Task: estimate the DFT-r2SCAN result for Al_C in 4H-silicon carbide (hexagonal C site, spin moment 2 μB in charge state +1 and 1 μB in charge state 0) (remark: the same atoms are lower as another defect; the spin is unsure; from an extrapolated curve; such barriers missed their lab check, and real ones can be far lower).
Answer: classical electron capture barrier at charge +1 from the configuration coordinate diagram 1.14 eV and classical barrier to hole trapping by the defect in charge state 0, from configuration-coordinate curves 0.35 eV

Task: estimate the PBEsol ΔSCF on r2SCAN+rVV10 geometries result for a Cl atom (bonded to Mo; accepting 2 H bonds from N; one of 2 alike) of intact adsorbed MoO2Cl2 on AlN(10-10), with one F on each top Al and one H on each top N (surface coverage 1.08 nm⁻²) (remark: its lab check passed, but had no case like this).
Answer: binding energy Eb of the chlorine 2p3/2 level with respect to the vacuum level of the surface without adsorbates (calibrated to one measured line) 204.77 eV

Task: estimate the DFT-HSE06 result for the (Zn_Si + Al_Si) complex in diamond cubic silicon (net magnetization 1 μB (q = 0), 0 μB (q = -1)).
Answer: (0/−1) thermodynamic transition level above the valence band edge 0.19 eV and (0/−1) thermodynamic transition level below the conduction band edge 0.94 eV

Q: What does rev-vdW-DF2//r2SCAN+rVV10 give for RuCp2 adsorbed on hydroxylated MgO(111), with 13.1 bridging OH per nm² (molecular adsorbate, areal density 1.09 nm⁻²) (remark: not checked against measurements)?
A: The adsorption energy (negative if bound) is -0.50 eV.

Task: estimate the r2SCAN+rVV10 result for Re ad-cluster of 4 atoms on Ta(110) (lowest-energy structure found, unreacted with the surface) (remark: this method missed its lab check; the program warned about an electronic state).
Answer: average adatom–adatom binding energy per atom of the cluster, isolated-adatom reference (positive = attractive) 0.15 eV, energy to remove one atom from the cluster as an isolated adatom 0.43 eV, E/atom above the bulk metal 0.81 eV, Eb/n relative to isolated gas-phase atoms (positive = bound) 7.15 eV and splitting energy into 2-atom + 2-atom adsorbed clusters 0.89 eV

Q: What does LAK on r2SCAN geometries give for an O atom (neighbours Zn at 1.91 Å (which has 3 O), In at 2.06 Å (4 O), In at 2.29 Å (6 O); 1.98 Å from the defect) with the most spin in its sphere at an O vacancy with one H 3.8 Å away (charge 0; as H on metal; the missing O was bonded to 1 In and 2 Zn; the metals nearest to the vacant site are Zn at 1.8 Å, In at 1.9 Å, Zn at 2.1 Å, Zn at 2.5 Å and Zn at 3.2 Å) in amorphous InGaZnO4 of low density (5.24 g/cm³) (remark: not checked against measurements; a learned potential made the glass; this form is never the stable one in HSE06)?
A: The ¹⁷O isotropic hyperfine coupling constant is -74.0 MHz, the principal ¹⁷O HFCC (smallest in magnitude) is -52.0 MHz, the oxygen-17 principal hyperfine parameter A of intermediate magnitude is -53.0 MHz and the largest-magnitude ¹⁷O A-tensor principal component is -118 MHz.

Q: What does rev-vdW-DF2 give for the reaction Rh(MeCp)(chd)* → Rh(cyclo[CH2CHCHCHCHCH])(MeCp)* + H* on Rh(211) (chd: 1,3-cyclohexadiene) (remark: this method missed its lab check; an adsorbate's ring lies on the surface, and has nearly left its metal; DFT didn't follow the whole path)?
A: The activation energy from the adsorbed reactant is 0.10 eV.

Task: estimate the ωB97X-D3(BJ) result for the transition state of the gas-phase ligand exchange Ni(CH2CHCH2)2 + SiH3N(CH3)2 → Ni(CH2CHCH2)(N(CH3)2) + SiH3CH2CHCH2 (step 1 of the 2-step singlet mechanism).
Answer: Si–C distance (bond formed in the reaction) 2.05 angstrom and Mayer bond order (MBO) of the Si–C bond created during the reaction 0.81